Calculated properties

We ran DFT-PBEsol on Cl5 O4 Re2 in P1, triclinic ((001) in-plane biaxial strain of -0.75%) and found that its net magnetization is 0.09 Bohr magnetons per atom.
When Ba2 Fe1 O6 Ti1 in P4/mmm, tetragonal (lattice parameters set to Sr₂TiFeO₆ values) is calculated with DFT-PBEsol, the net magnetization is 0.33 Bohr magnetons per atom.
We ran MS2 on a sheet of CrSBr (-1.2% uniaxial strain in its plane, at right angles to a shortest lattice vector) and found that its net magnetization is 1.00 Bohr magnetons per atom.
When fluorite PrO2 in Fm-3m is calculated with DFT-PBEsol, the net magnetization is 0.33 Bohr magnetons per atom.
We ran DFT-PBEsol on Fe3 N1 V1 in P4/mmm, tetragonal (remark: doubtful) and found that its net magnetization is 0.73 Bohr magnetons per atom.
When MnNi2Si in Fm-3m is calculated with DFT (LDA), the net magnetization is 0.90 Bohr magnetons per atom.
We ran DFT-r2SCAN on KSrCrO3 in Cmce and found that its net magnetization is 0.00 Bohr magnetons per atom.
When hexagonal Mn₅Si₃ in P6₃/mcm, hexagonal is calculated with AM05, the net magnetization is 1.40 Bohr magnetons per atom.
When Ba2 Mn1 O9 V2 in P2₁, monoclinic is calculated with PBE+U, the net magnetization is 0.21 Bohr magnetons per atom.
When Fe1 La2 O6 Ti1 in R3̄, rhombohedral ((0001) in-plane biaxial strain of +1%) is calculated with DFT-PBE, the net magnetization is 0.40 Bohr magnetons per atom.
When Co1 O2 Zn1 in P6̄m2, hexagonal is calculated with DFT-PBEsol, the net magnetization is 0.75 Bohr magnetons per atom.
We ran PBE+U on CrS2O6 in P21/c and found that its net magnetization is 0.22 Bohr magnetons per atom.
We ran PBE+U on EuCo2Ga3 in Cmcm and found that its net magnetization is 1.19 Bohr magnetons per atom.
When Al1 Co6 Mo1 in P4/mmm, tetragonal is calculated with DFT-PBE, the net magnetization is 0.12 Bohr magnetons per atom.
We ran DFT-r2SCAN on full-Heusler MnRu₂Si and found that its net magnetization is 0.77 Bohr magnetons per atom.
We ran DFT-PBE on Co4 Mo1 Ti1 in P6̄m2, hexagonal (sheared by +3.6% between the [0001] and [11̄00] axes) and found that its net magnetization is 0.42 Bohr magnetons per atom.
We ran DFT-PBEsol on MnTe2 in Pa-3 (on the lattice of RuTe2) and found that its net magnetization is 0.89 Bohr magnetons per atom.
When Mn1 Mo1 in R3̄m, rhombohedral is calculated with DFT-PBE (remark: not the ground state), the net magnetization is 0.81 Bohr magnetons per atom.
When Hf1 Mn2 O9 Sr3 in P4/mmm, tetragonal is calculated with DFT-r2SCAN (remark: not the ground state), the net magnetization is 0.41 Bohr magnetons per atom.
When Cs2AuMnCl6 in P-3m1 (at 8 GPa) is calculated with HSEsol, the net magnetization is 0.40 Bohr magnetons per atom.
We ran WC on Fe1 W1 in Cmmm, orthorhombic (under uniaxial strain of +2% in the [001] direction) and found that its net magnetization is 0.00 Bohr magnetons per atom.
We ran DFT-r2SCAN on Co1 Ge2 Ir1 Mn2 in P6̄m2, hexagonal ((0001) in-plane biaxial strain of +2%) and found that its net magnetization is 1.44 Bohr magnetons per atom.
When MnBiTe3 in C2/m (+4.5% shear strain between [001] and [010]) is calculated with rev-vdW-DF2, the net magnetization is 0.00 Bohr magnetons per atom.
When Mn3InC in Pm-3m is calculated with DFT-r2SCAN, the net magnetization is 1.75 Bohr magnetons per atom.
When VTaSe4 in P-6m2 (spins alternating (0001) planes) is calculated with DFT-PBE, the net magnetization is 0.00 Bohr magnetons per atom.
We ran DFT-PBEsol on Co1 Mn2 Pd1 in P4/mmm, tetragonal (under uniaxial strain of -2% in the [001] direction) and found that its net magnetization is 2.23 Bohr magnetons per atom.
When Mn3 N1 Sn1 in R3̄m, rhombohedral (under 16 GPa) is calculated with DFT-r2SCAN, the net magnetization is 0.00 Bohr magnetons per atom. When Mn3 N1 Sn1 (perovskite, Pm-3m) at ambient pressure is measured, the saturation moment per atom is 0.396 μB (ferromagnetic, per Mn atom).
We ran DFT-PBE on ReSSe in P-6m2 (on the lattice of WSSe) and found that its net magnetization is 0.07 Bohr magnetons per atom.
We ran HSE06@PBE on Ca2 La1 O6 Ru1 in R3̄, rhombohedral and found that its net magnetization is 0.30 Bohr magnetons per atom.
We ran DFT-r2SCAN on Mn4 O8 Si1 Sn1 in I4̄m2, tetragonal and found that its net magnetization is 0.00 Bohr magnetons per atom.
When a 2D form of Cl2 Fe1 Ga1 O2 (lattice parameters set to FeAlO₂Cl₂ values) is calculated with DFT-PBEsol, the net magnetization is 0.66 Bohr magnetons per atom.
When As1 Cr1 S1 Y1 in P4/nmm, tetragonal is calculated with DFT-PBEsol, the net magnetization is 0.00 Bohr magnetons per atom.